Simulation summary

Crystal & Space group & System & Method & Remark & Result \\
\hline
D019 GaFe₃ & - & Ag_Fe center, doped with 5.56% silver & HSE & - & density of states within about 0.4 eV of the Fermi level 0.343 states/eV per atom; spin polarisation near the Fermi level -36.05 %; net spin moment of the cell 45.98 μB; largest spin moment on one atom 2.974 μB \\
SnCuPt₄ & C2/m & - & DFT-LDA & doubtful: it includes the strain energy of another functional's geometry & formation energy -0.16 eV/atom \\
CuIn4AlO8 & F-43m & neutral O vacancy (next to 1 Cu and 3 In), 28-atom cell & GGA-PBEsol & - & density of states within about 0.4 eV of the Fermi level 0.282 states/eV per atom; net spin moment of the cell 0.000 μB; largest spin moment on one atom 0.000 μB \\
(110) RuZr₅ surface & P4/mmm & slab thickness = 4.6 Å & HSE & - & calculated band gap 0.00 eV \\
Sc4Ga2O & I4/mmm & - & SevenNet-l3i5 (machine-learned potential) & without LO-TO splitting & highest zone-center phonon frequency 468 cm-1 \\
Hg₄CdSeS₄ & P1 & - & Stillinger-Weber (force field) & - & bulk modulus 64 GPa \\
Tl3AsSe2S & Cm & - & DFT-LDA & doubtful: the gap is so narrow that the bands may be inverted & mean electron effective mass 0.32 m_e \\
(110) NiCo₂ surface & I4/mmm & slab thickness = 3.4 Å & GGA-PBEsol & - & mean distance to the nearest neighbour 2.341 Å; distance between the film's outermost nuclei 1.636 Å; shortest distance between two atoms 2.329 Å \\
(101) AmOCl surface & P4/nmm & slab thickness = 13.6 Å & PBEsol+U & - & net magnetic moment 2.00 μB/atom \\
Cu₉Ni₂Li & P3̄m1 & - & WC & - & volume 11.1 Å³/atom \\
(001) Rh₂Ta surface & Cmcm & slab thickness = 5.8 Å & PET-MAD-S 1.6 (machine-learned potential) & - & surface energy 2.71 J/m2 \\
(0001) Zr₃NO surface & R3̄ & slab thickness = 20.8 Å & GGA-PBEsol & - & density of states within about 0.2 eV of the Fermi level 0.555 states/eV per atom \\